Task: estimate the r2SCAN+U+rVV10 result for K<sub>2</sub>CoBr<sub>6</sub> (space group R-3m).
Answer: g(E<sub>F</sub>) 0.48 per eV per atom

Q: What does DFT-r2SCAN give for Rh<sub>8</sub>Zn (space group I4/mmm)?
A: The g(E<sub>F</sub>) is 1.25 per eV per atom.

Q: What does DFT-r2SCAN give for LiZrPt (space group Cmcm)?
A: The g(E<sub>F</sub>) is 0.56 per eV per atom.

Task: estimate the DFT-r2SCAN result for Y<sub>3</sub>CoZn (space group P-1).
Answer: g(E<sub>F</sub>) 0.71 per eV per atom

Q: What does DFT-r2SCAN give for Au (space group R-3m)?
A: The g(E<sub>F</sub>) is 0.27 per eV per atom.

Q: What does DFT-r2SCAN give for RhPt<sub>2</sub>Ag (space group R-3m)?
A: The g(E<sub>F</sub>) is 1.11 per eV per atom.

Task: estimate the DFT-r2SCAN result for V<sub>4</sub>AgGaC<sub>2</sub> (space group P-6m2).
Answer: g(E<sub>F</sub>) 0.50 per eV per atom

Q: What does DFT-r2SCAN give for LaMgIr4 (space group F-43m)?
A: The g(E<sub>F</sub>) is 1.12 per eV per atom.

Task: estimate the r2SCAN+rVV10 result for Ca<sub>3</sub>Y<sub>2</sub>ScTe<sub>6</sub> (space group C2/m).
Answer: g(E<sub>F</sub>) 0.46 per eV per atom

Q: What does DFT-r2SCAN give for Fe<sub>4</sub>Co<sub>3</sub> (space group R-3m)?
A: The g(E<sub>F</sub>) is 0.39 per eV per atom.

Task: estimate the DFT-r2SCAN result for ScMgZrAl (space group F-43m).
Answer: g(E<sub>F</sub>) 0.58 per eV per atom

Task: estimate the DFT-r2SCAN result for Zr3PtCu2Al3 (space group P-62m).
Answer: g(E<sub>F</sub>) 0.43 per eV per atom